[r2SCAN+rVV10] P42/nmc-phase Hf₀.₅Zr₀.₅O₂ whose cation sites are 6.25% Mg and whose O sites are 3.12% vacant, the vacancies compensating the dopant, coherent with the (001) plane of the polar phase at -2% biaxial strain, in its own most stable orientation, one SQS supercell (Hf₁₅Zr₁₅Mg₂O₆₂) (remark: the tetragonal cell is distorted, and is tetragonal only on average): V/N_cation = 32.71 Å³, in-plane film stress, averaged over the two in-plane directions (tensile > 0) = -4.0 GPa